formula	system	theory	remark	result
freestanding (011)-oriented ZrO2 thin film 8 cation layers thick, cut from the ferroelectric orthorhombic Pca2_1 phase	polar axis c, with 3 H2O taken up on each face per 38 Å² cell	r2SCAN+rVV10	not checked against measurements	mean distance from OH to its 3 neighboring cations at the surface with positive polarization charge 2.28 Å; ⟨q_Bader⟩ for OH coordinated by 3 cations on the positive polar face -0.69 e; mean M–(μ_1-H2O) distance on the P+ side 2.29 Å; average Bader charge qB of H2O attached to 1 cation on the positively polarised face 0.00 e
freestanding (110)-oriented Hf0.5Zr0.5O2 thin film 8 cation layers thick, cut from the ferroelectric orthorhombic Pca2_1 phase	polar axis c, Hf and Zr in alternate planes, with 3 HCl taken up on each face per 37 Å² cell	r2SCAN+rVV10	not checked against measurements	average bond length d_avg between surface OH and its 3 coordinating cations 2.25 Å; mean QTAIM charge of surface OH with 3 nearest-neighbour cations -0.69 e; mean d(M–H2O) for surface H2O bonded to 1 cation 2.19 Å; mean Bader charge of surface μ_1-H2O -0.01 e